Computed values

formula	space group	method	computed band gap of the monolayer [eV]	computed energy gap of an isolated layer including spin–orbit effects [eV]
LaBiOS2	P4/nmm	r²SCAN+rVV10	1.15	0.55